Calculated properties

With rev-vdW-DF2, we obtain for the band of the scissor of NH2 bonded to Si (4 modes per cell) at the reacting site before the step N-H* + HfCl4 → N-HfCl3* + HCl on NH₂/H-terminated Si(100)-(2×1) (one of each per dimer, all NH₂ on the same side of the dimer row) (computational cell 1.2 nm² in area) (remark: not checked against measurements) an IR band intensity per simulation cell (electric field along the surface normal) of 37 km/mol.
With r²SCAN+rVV10, we obtain for the band of the Si-O stretch of OH bonded to Si (mixed with the motion of the slab's own bonds; one mode per cell) at the reacting site after the step O-H* + RuCp2 → O-Ru(C5H5)* + CpH on alpha-cristobalite SiO₂ (101) surface carrying 4.9 × 10¹⁴ single silanols/cm² (computational cell 1.6 nm² in area) (remark: not checked against measurements; the product may have lower forms) an IR band intensity per simulation cell (electric field along the surface normal) of 54 km/mol.